crystal  case  theory  remark  result
CH2CHC(O)CHCHCCH* + O* -> CHCHC(O)CHCHCCH* + OH* on Mo (110)  -  harmonic transition-state theory on r²SCAN+rVV10//rev-vdW-DF2  the same calculation in rev-vdW-DF2 missed its lab check on barriers  log10 of the forward reaction rate per site in s⁻¹ at unit coverages and 200 °C -2.2; log10 of the forward reaction rate per site in s⁻¹ at unit coverages and 300 °C 0.4; log10 of the forward reaction rate per site in s⁻¹ at unit coverages and 400 °C 2.3; log10 of the site-normalized backward rate constant in s⁻¹ at unit coverages, 300 °C 5.0
reaction Rh(Me-amd)(CO)2* → Rh(CO)2* + Me-amd* on Rh(111)  Me-amd: N,N'-dimethylacetamidinate  harmonic transition-state theory on rev-vdW-DF2  this method missed its lab check on barriers  log10(kf/s⁻¹) at 200 °C 9.7; log10(kf/s⁻¹) at 300 °C 10.1; log10(kf/s⁻¹) at 400 °C 10.5; log10 of the site-normalized backward rate constant in s⁻¹ at unit coverages, 300 °C 9.1; log10 of the reactive sticking coefficient at 300 °C 0.0
the reaction CH2CH* → C2H2* + H* on Ni(111)  -  harmonic transition-state theory on optB88-vdW//rev-vdW-DF2  the same calculation in rev-vdW-DF2 missed its lab check on barriers  log10(kf/s⁻¹) at 200 °C 10.0; log10(kf/s⁻¹) at 300 °C 10.5; log10(kf/s⁻¹) at 400 °C 10.8; log10 of the site-normalized backward rate constant in s⁻¹ at unit coverages, 300 °C 4.7
the reaction CH3N(CH2)CH3* → CH3N(CH)CH3* + H* on Al/Ni-terminated NiAl(110)  -  harmonic transition-state theory on r²SCAN+rVV10//rev-vdW-DF2  the same calculation in rev-vdW-DF2 missed its lab check on barriers  log10(kf/s⁻¹) at 200 °C 7.2; log10(kf/s⁻¹) at 300 °C 8.2; log10(kf/s⁻¹) at 400 °C 8.9; log10 of the site-normalized backward rate constant in s⁻¹ at unit coverages, 300 °C 8.3
reaction Ru(acac)2(CO)2* → Ru(CH3C(O)CHC(CH2)O)(acac)(CO)2* + H* on Ru(0001)  acac: acetylacetonate  harmonic transition-state theory on optB88-vdW//rev-vdW-DF2  the same calculation in rev-vdW-DF2 missed its lab check on barriers  log10(kf/s⁻¹) at 200 °C 13.0; log10(kf/s⁻¹) at 300 °C 13.0; log10(kf/s⁻¹) at 400 °C 13.0; log10 of the site-normalized backward rate constant in s⁻¹ at unit coverages, 300 °C -1.2; log10 of the reactive sticking coefficient at 300 °C 0.0
the reaction AlClF* → AlF* + Cl* on Al-terminated RuAl(100)  -  harmonic transition-state theory on rev-vdW-DF2  this method missed its lab check on barriers  log10(kf/s⁻¹) at 200 °C 8.9; log10(kf/s⁻¹) at 300 °C 9.6; log10(kf/s⁻¹) at 400 °C 10.1; log10 of the site-normalized backward rate constant in s⁻¹ at unit coverages, 300 °C 11.1
SiBrCH3* decomposition to CH3* and SiBr* over the Si-terminated (210) facet of TiSi (lattice parameters ordered b < c < a)  -  harmonic transition-state theory on r²SCAN+rVV10//rev-vdW-DF2  the same calculation in rev-vdW-DF2 missed its lab check on barriers  log10(kf/s⁻¹) at 200 °C -1.4; log10(kf/s⁻¹) at 300 °C 1.1; log10(kf/s⁻¹) at 400 °C 2.9; log10 of the site-normalized backward rate constant in s⁻¹ at unit coverages, 300 °C 8.4
the reaction NH2NH* → NH2N* + H* on Hf/N-terminated HfN(100)  -  harmonic transition-state theory on rev-vdW-DF2  this method missed its lab check on barriers; the program warned about an electronic state  log10(kf/s⁻¹) at 200 °C -5.3; log10(kf/s⁻¹) at 300 °C -2.2; log10(kf/s⁻¹) at 400 °C 0.0; log10 of the site-normalized backward rate constant in s⁻¹ at unit coverages, 300 °C 2.1